{"formula": "Sc₃YCNS₂", "sg": "C2/m", "xc": "LDA", "remark": "doubtful: it includes the strain energy of another functional's geometry", "Y₄CNS₂–Sc₄CNS₂ mixing energy (P2/m endmembers as reference) [meV per atom]": 43.22}